Calculated properties

According to PET-OMat-S+D3(BJ) (machine-learned potential), rhombohedral NaInS$_2$ [No. 166] (biaxially strained by -1.2% in the (0001) plane) has an energy relative to the unstrained structure of 2.413 meV/atom and a direction-averaged in-plane stress σ$_{ip}$ (positive for tension) of -1.620 GPa.